DFT results

1. m-HfO2, tin-copper pair (Sn(Hf)–Cu(i)), charge 0, spin 1/2, about C1 symmetry: hybrid DFT (HSE06) (remark: this charge is never the stable one) spin population summed over all Cu atoms 0.09 electrons, spin population summed over all Hf atoms 0.06 electrons, spin population summed over all O atoms 0.50 electrons, spin population summed over all Sn atoms 0.35 electrons
2. alpha-quartz O2Si, hafnium-copper pair (Hf(Si)–Cu(i)), charge +2, spin 1/2, about C1 symmetry: hybrid DFT (HSE06) spin population summed over all Cu atoms 0.78 electrons, spin population summed over all Hf atoms 0.00 electrons, spin population summed over all O atoms 0.22 electrons, spin population summed over all Si atoms 0.00 electrons